Relaxed structures from a DFT study of the aqueous equilibrium [Ag(SO4)(H2O)3]⁻ ⇌ [Ag(SO4)(OH)]²⁻ + 2 H2O + H⁺; ligand, in any protonation state: sulfate

They can include metastable forms and fragments. Learned potentials proposed many of the starting structures.

A dissolved species (1 Ag, 1 H, 5 O and 1 S atoms, charge -2, singlet), relaxed in B3LYP-D4 in a continuum of water:
8
pbc="F F F"
Ag -0.674 1.158 0.596
O -0.85 -0.783 -0.238
S 0.368 -1.459 -0.87
O 0.838 -0.622 -1.996
O -0.084 -2.785 -1.344
O 1.422 -1.593 0.161
O -0.589 3.085 1.37
H -0.432 2.999 2.322

A dissolved species (1 Ag, 1 H, 5 O and 1 S atoms, charge -2, singlet), relaxed in B3LYP-D4 in a continuum of water:
8
pbc="F F F"
Ag 0.642 -1.001 0.874
O 0.233 1.049 0.519
S -0.441 1.481 -0.783
O 0.419 1.072 -1.916
O -1.766 0.827 -0.869
O -0.577 2.953 -0.721
O 1.145 -2.976 1.277
H 0.346 -3.405 1.619

A dissolved species (1 Ag, 1 H, 5 O and 1 S atoms, charge -2, singlet), relaxed in B3LYP-D4 in a continuum of water:
8
pbc="F F F"
Ag -1.124 0.098 0.903
O 1.449 1.388 -1.142
S 1.562 -0.048 -0.801
O 0.935 -0.272 0.576
O 0.838 -0.879 -1.789
O 2.978 -0.46 -0.691
O -3.125 0.496 1.299
H -3.513 -0.322 1.645

A dissolved species (1 Ag, 1 H, 5 O and 1 S atoms, charge -2, singlet), relaxed in B3LYP-D4 in a continuum of water:
8
pbc="F F F"
Ag -1.134 0.094 0.849
O -0.287 -0.155 -1.081
S 1.231 -0.098 -1.253
O 1.71 1.216 -0.767
O 1.501 -0.262 -2.697
O 1.835 -1.199 -0.469
O -1.972 0.364 2.732
H -2.884 0.04 2.685

A dissolved species with 12 outer waters (1 Ag, 25 H, 17 O and 1 S atoms, charge -2, singlet), relaxed in B3LYP-D4 in a continuum of water:
44
pbc="F F F"
Ag -1.423 2.2 1.491
O -0.908 0.624 0.117
S 0.504 0.579 -0.445
O 0.583 1.461 -1.617
O 0.764 -0.833 -0.835
O 1.447 0.997 0.614
O -1.765 3.617 3.001
H -2.702 3.604 3.245
O -1.1 0.555 -3.741
H -0.73 -0.353 -3.783
H -0.528 0.99 -3.073
O -0.398 -3.043 0.399
H 0.1 -2.312 -0.028
H -0.792 -2.595 1.179
O -0.119 2.406 4.699
H -0.618 2.107 5.473
H -0.79 2.88 4.12
O -2.881 -0.266 -1.689
H -2.282 0.034 -0.973
H -2.415 0.042 -2.498
O -1.408 -1.213 2.292
H -1.458 -0.664 1.486
H -0.644 -0.803 2.765
O 4.161 0.485 -0.183
H 4.022 -0.368 -0.644
H 3.265 0.72 0.133
O -0.945 5.994 2.17
H -0.723 6.496 2.968
H -1.274 5.108 2.508
O 3.26 -1.997 -1.254
H 3.138 -2.398 -2.143
H 2.382 -1.605 -1.059
O 0.047 -1.989 -3.231
H -0.735 -2.489 -2.9
H 0.356 -1.529 -2.416
O 0.791 0.186 3.277
H 0.474 0.986 3.761
H 1.066 0.508 2.394
O -2.163 -2.979 -1.798
H -1.62 -3.081 -0.983
H -2.496 -2.052 -1.746
O 2.508 -3.114 -3.743
H 2.476 -4.08 -3.684
H 1.572 -2.819 -3.622

A dissolved species with 12 outer waters (1 Ag, 29 H, 19 O and 1 S atoms, charge -2, singlet), relaxed in B3LYP-D4 in a continuum of water:
50
pbc="F F F"
Ag -0.693 0.081 0.6
O 0.498 -1.633 0.011
S 1.592 -1.516 -1.021
O 1.108 -0.676 -2.151
O 1.912 -2.879 -1.493
O 2.778 -0.885 -0.402
O -2.021 1.7 0.913
H -2.726 1.38 1.507
O 0.708 2.091 -1.711
H -0.267 2.215 -1.747
H 0.845 1.134 -1.871
O -2.09 2.182 -1.634
H -2.693 2.887 -1.91
H -2.207 2.058 -0.637
O 1.58 2.895 0.814
H 1.24 2.608 -0.066
H 0.783 3.14 1.339
O -0.199 -4.102 -2.957
H -0.93 -3.702 -2.434
H 0.595 -3.813 -2.461
O 0.574 -0.524 3.591
H 1.271 -0.138 2.996
H 1.061 -0.934 4.321
O 2.44 0.558 1.954
H 2.571 -0.012 1.166
H 2.131 1.419 1.574
O -1.18 1.469 4.357
H -0.539 0.757 4.117
H -0.959 2.211 3.75
O -1.694 -0.364 -2.695
H -0.729 -0.442 -2.557
H -1.923 0.526 -2.343
O -0.671 3.345 2.34
H -1.096 4.215 2.346
H -1.255 2.742 1.749
O 3.762 1.506 -1.498
H 3.419 0.661 -1.134
H 2.961 2.03 -1.655
O -1.928 -2.698 -1.215
H -1.152 -2.517 -0.649
H -2.015 -1.859 -1.726
O 1.467 -4.945 0.343
H 1.624 -4.21 -0.288
H 0.687 -4.666 0.844
O 0.687 -1.98 -4.66
H 0.287 -2.776 -4.25
H 0.925 -1.444 -3.877
O -3.554 0.692 3.188
H -2.731 0.962 3.669
H -4.253 1.252 3.558
